At the r2SCAN+rVV10 level, the etch step COF2(g) → COF (near the surface, with no covalent bond to it) + F (on 3 Mo) (COF2 breaking its C-F bond) on monolayer MoS2, with one top S in 16 missing (1.40 nm² cell) shows a scissile F–C bond length in the transition structure of 1.81 Å and a TS imag. freq. (lower limit) of 404 cm-1.